Simulation summary

At the PBE+D3(BJ) level, a 2D sheet of Bi2Sb2Se3Te3 (Cm, #8) (2 ML) (remark: doubtful) shows an EA of 4.90 eV. At the DFT (PBE) level, the (110) facet of AgCuNiSn (F-43m, #216) (8.9-Å-thick slab) shows a density of states within about 0.2 eV of the Fermi energy of 0.462 states/eV per atom. According to rev-vdW-DF2, a neutral Va_S center in 2H-tungsten disulfide (P63/mmc, #194) (24-site supercell, μ_W at the W-rich limit) has a formation energy E_f of 1.94 eV. According to WC, the (010) facet of AgAu2 (Immm, #71) (4.1-Å-thick slab) (remark: doubtful: it includes the strain energy of another functional's geometry) has an E_surf of 1.40 J/m^2.